First-principles data

With r2SCAN, we obtain for an O atom (bonded to 1 Ga and 2 Zn; 2.39 Å from the defect) at an O vacancy (charge 0; the missing O was bonded to 2 Ga and 2 Zn; nearest metals Ga at 1.4 Å, Zn at 1.6 Å, Zn at 2.3 Å, Ga at 2.4 Å and Zn at 3.5 Å) in amorphous InGaZnO4 (remark: such values missed their lab check; a learned potential made the glass; the sign means little, as η is near 1) a ¹⁷O quadrupolar coupling constant C_Q of 4.07 MHz and an asymmetry parameter η of the electric field gradient tensor of 0.91.
With r2SCAN, we obtain for an O atom (bonded to 4 In at 2.18 to 2.33 Å) in indium gallium oxide (amorphous, 3 In per 1 Ga) (quenched, defect-free, sample ID 1) (remark: such values missed their lab check; a learned potential made the glass) a ¹⁷O quadrupolar coupling constant C_Q of 1.41 MHz and an asymmetry parameter η of the electric field gradient tensor of 0.70.
With r2SCAN, we obtain for an O atom (bonded to 1 In and 3 Zn at 1.99 to 2.09 Å) in indium zinc oxide (amorphous, 1 In per 5 Zn) (quenched, defect-free, sample ID 2) (remark: such values missed their lab check; a learned potential made the glass) a ¹⁷O quadrupolar coupling constant C_Q of -2.97 MHz and an asymmetry parameter η of the electric field gradient tensor of 0.34.
With HSE06 on r²SCAN geometries, we obtain for an O atom (bonded to 4 In at 2.11 to 2.28 Å) in a-InGaZnO (In:Ga:Zn = 2:1:1) (quenched, defect-free, sample ID 4) (remark: such values missed their lab check; a learned potential made the glass; the sign means little, as η is near 1) a ¹⁷O quadrupolar coupling constant C_Q of 2.70 MHz.
Calculations on an O atom (bonded to 3 In and 1 Ga; 3.19 Å from the defect) at interstitial H (charge -1; as a hydroxyl; nearest metals Ga at 2.4 Å, In at 2.6 Å, In at 2.7 Å, Ga at 2.8 Å and Ga at 2.9 Å) in amorphous In-Ga oxide (In:Ga = 1:1) with HSE06 on r²SCAN geometries (remark: such values missed their lab check; a learned potential made the glass; the structure isn't a minimum in HSE06; metals trap two of the electrons, and in HSE06 such forms are almost never as stable as charge +1; includes a lasting rearrangement of the glass) yield a ¹⁷O quadrupolar coupling constant C_Q of -3.09 MHz.
With HSE06 on r²SCAN geometries, we obtain for an O atom (bonded to 3 Ga; 3.62 Å from the defect) at interstitial H (charge -1; as a hydroxyl; nearest metals Ga at 2.4 Å, Ga at 2.5 Å, Ga at 2.5 Å, Ga at 2.6 Å and Ga at 2.9 Å) in amorphous Ga2O3 (remark: such values missed their lab check; a learned potential made the glass; metals trap two of the electrons, and in HSE06 such forms are almost never as stable as charge +1) a ¹⁷O quadrupolar coupling constant C_Q of 6.13 MHz.
Calculations on an O atom (bonded to 1 In, 1 Ga and 1 Zn; 3.14 Å from the defect) at interstitial H (charge -1; as a hydroxyl; nearest metals Zn at 2.3 Å, In at 2.5 Å, In at 2.8 Å, Zn at 2.8 Å and Ga at 3.1 Å) in a-InGaZnO (In:Ga:Zn = 1:1:2) with r2SCAN (remark: such values missed their lab check; a learned potential made the glass; it may ionize in a larger cell; metals trap two of the electrons, and in HSE06 such forms are almost never as stable as charge +1; includes a lasting rearrangement of the glass) yield a ¹⁷O quadrupolar coupling constant C_Q of 5.13 MHz and an asymmetry parameter η of the electric field gradient tensor of 0.39.
With LAK on r²SCAN geometries, we obtain for an O atom (bonded to 1 In and 3 Zn; 2.51 Å from the defect) at an O vacancy (charge 0; the missing O was bonded to 2 In and 3 Zn; nearest metals Zn at 2.0 Å, In at 2.0 Å, Zn at 2.1 Å, In at 2.2 Å and Zn at 2.5 Å) in indium zinc oxide (amorphous, 1 In per 2 Zn) (remark: such values missed their lab check; a learned potential made the glass; it may ionize in a larger cell) a ¹⁷O quadrupolar coupling constant C_Q of -1.57 MHz.
With LAK on r²SCAN geometries, we obtain for an O atom (bonded to 3 In and 1 Zn at 2.00 to 2.27 Å) in a-InGaZnO (In:Ga:Zn = 3:1:2) (quenched, defect-free, sample ID 1) (remark: such values missed their lab check; a learned potential made the glass) a ¹⁷O quadrupolar coupling constant C_Q of -1.62 MHz.
Calculations on an O atom (bonded to 2 In and 1 Ga at 1.84 to 2.18 Å) in indium gallium oxide (amorphous, 2 In per 1 Ga) (quenched, defect-free, sample ID 2) with r2SCAN (remark: such values missed their lab check; a learned potential made the glass) yield a ¹⁷O quadrupolar coupling constant C_Q of 5.75 MHz and an asymmetry parameter η of the electric field gradient tensor of 0.68.
With HSE06 on r²SCAN geometries, we obtain for an O atom (bonded to 1 Ga and 3 Zn at 1.87 to 1.98 Å) in a-InGaZnO (In:Ga:Zn = 1:3:2) (quenched, defect-free, sample ID 1) (remark: such values missed their lab check; a learned potential made the glass) a ¹⁷O quadrupolar coupling constant C_Q of 2.17 MHz.
With LAK on r²SCAN geometries, we obtain for an O atom (bonded to 3 In and 1 Zn at 1.95 to 2.31 Å) in a-InGaZnO (In:Ga:Zn = 5:1:3) (quenched, defect-free, sample ID 2) (remark: such values missed their lab check; a learned potential made the glass) a ¹⁷O quadrupolar coupling constant C_Q of 1.67 MHz.
With r2SCAN, we obtain for an O atom (bonded to 1 In and 3 Zn; 3.59 Å from the defect) at an O vacancy holding one H (charge +1; as H on metal; the missing O was bonded to 1 In, 1 Ga and 1 Zn; nearest metals Ga at 1.8 Å, In at 2.0 Å, Zn at 2.8 Å, In at 3.4 Å and Zn at 3.7 Å) in amorphous In-Ga-Zn oxide (In:Ga:Zn = 5:1:6) (remark: such values missed their lab check; a learned potential made the glass; the sign means little, as η is near 1) a ¹⁷O quadrupolar coupling constant C_Q of -1.57 MHz and an asymmetry parameter η of the electric field gradient tensor of 0.95.
With HSE06 on r²SCAN geometries, we obtain for an O atom (bonded to 3 In and 1 Ga; 3.00 Å from the defect) at an O vacancy (charge 0; the missing O was bonded to 2 In and 2 Ga; nearest metals Ga at 1.5 Å, Ga at 1.7 Å, In at 2.3 Å, In at 2.4 Å and Ga at 3.4 Å) in a-InGaZnO (In:Ga:Zn = 4:1:1) (remark: such values missed their lab check; a learned potential made the glass; the structure isn't a minimum in HSE06) a ¹⁷O quadrupolar coupling constant C_Q of 2.28 MHz.